Q: What does rVV10 give for a sheet of VTeSe4 in C2/m (3 layers)?
A: The vacuum work function is 5.53 eV.

Task: estimate the r²SCAN result for a (110) slab of Ir₂HfSc in P4/mmm (film thickness 8.8 Å) (remark: doubtful).
Answer: density of states within about 0.2 eV of the Fermi energy 0.589 states/eV per atom

Q: What does r²SCAN give for a Co-on-Cr substitution (CoCr) in CrHf₂N₃ in P3̄m1 (site fraction 1/8)?
A: The substitutional energy is 0.75 eV.

Q: What does GGA-PBEsol give for a (110) slab of Heusler Ni₂MgSb (film thickness 6.5 Å)?
A: The vacuum work function is 4.28 eV.

Q: What does HSE06 give for a (100) slab of MoSc₂Si₂ in P4/mbm (film thickness 6.7 Å) (remark: doubtful: it includes the strain energy of another functional's geometry)?
A: The surface energy per unit area is 2.43 J/m².

Task: estimate the r²SCAN result for NiCo₃Ti₄ in Amm2.
Answer: volume per atom 13.2 Å³/atom

Task: estimate the HSE06 result for a (111) slab of Al₂Hf₆N in Fm3̄m (film thickness 5.0 Å).
Answer: density of states within about 0.2 eV of the Fermi energy 0.893 states/eV per atom

Q: What does r²SCAN give for a (112̄0) slab of Ga₂In₂STe₃ in R3m (film thickness 8.3 Å)?
A: The calculated E_g is 0.00 eV.

Q: What does HSE06 give for a (100) slab of ZrHfN₂O in I4mm (film thickness 6.0 Å)?
A: The calculated direct band gap is 3.653 eV.

Q: What does TM give for a neutral Al vacancy (next to 4 N) in Ga4Al4N5As3 in Cm (32-atom cell, from the pure elements) (remark: doubtful: it includes the strain energy of another functional's geometry)?
A: The E_form is 0.54 eV.

Q: What does GGA-PBEsol give for a (010) slab of monoclinic BiBa₂SbO₆ (film thickness 12.0 Å)?
A: The calculated direct band gap is 1.725 eV.

Task: estimate the TPSS result for SiGeC4N8 in P-43m.
Answer: volume per atom 22.5 Å³/atom

Q: What does HSE06 give for a (112̄0) slab of Sn₄AgAuPd₂ in P3̄m1 (film thickness 10.4 Å) (remark: doubtful: it includes the strain energy of another functional's geometry)?
A: The surface energy per unit area is 0.84 J/m².

Task: estimate the r²SCAN result for a (100) slab of NiSr₂O₃Cl in P4/nmm (film thickness 5.7 Å).
Answer: density of states within about 0.2 eV of the Fermi energy 0.184 states/eV per atom, near-E_F spin polarization -5.63 % and largest local spin magnetic moment μ_spin 1.123 μB

Task: estimate the GGA-PBEsol result for NbTa₅Li₂O₁₆ in Pc.
Answer: calculated E_g 3.61 eV

Task: estimate the HSE06 result for an Au-on-Cu substitution (AuCu) (site 4 of 4) in AlCu₂Ag₂ in P3m1 (doped with 6.25% gold).
Answer: density of states within about 0.4 eV of the Fermi energy 0.225 states/eV per atom

Q: What does LDA give for AgScTe₂ in R3m?
A: The calculated E_g is 0.21 eV.

Q: What does r²SCAN give for AuRb₅O₂Te in P4/mmm?
A: The Hill shear modulus is 10.31 GPa, the Young's modulus (Voigt–Reuss–Hill average) is 26.81 GPa, the C11 is 40.57 GPa, the C12 is 8.44 GPa, the C13 is 13.48 GPa and the C33 is 52.04 GPa.

Q: What does GGA-PBEsol give for a neutral Fe-on-Nb antisite (FeNb) in Fe₉Nb₂Zr in R3̄m (36-atom simulation cell)?
A: The mean radial shift ⟨Δr⟩ of the defect's first neighbours (negative if inward) is -0.033 Å and the maximum host-atom displacement is 0.095 Å.

Q: What does r²SCAN+SOC give for an Y-on-Sc substitution (YSc) (site 1 of 4) in InSc₇N₈ in P4/mmm (doped with 7.14% yttrium)?
A: The calculated widest band gap in the vicinity of the Fermi level is 0.462 eV and the calculated electronic gap between occupied and empty levels is 0.462 eV.

Task: estimate the LDA result for a neutral vacancy on the Al sublattice (VAl) (12-fold site) in Al₈Ag₄Y in C2/m (relative to the pure elements, supercell of 26 atoms) (remark: doubtful: it includes the strain energy of another functional's geometry).
Answer: E_form 0.40 eV

Q: What does GGA-PBEsol give for Al₄Co in I4/mmm?
A: The density of states within about 0.4 eV of the Fermi energy is 0.441 states/eV per atom.

Task: estimate the GAM result for a (001) slab of SnZr₂ in I4/mmm (film thickness 14.3 Å) (remark: doubtful: it includes the strain energy of another functional's geometry).
Answer: surface energy per unit area 2.73 J/m²

Task: estimate the r²SCAN+SOC result for the (11-20) surface of La2AgIn3 in P3m1 (7.3 Å film).
Answer: vacuum work function 3.63 eV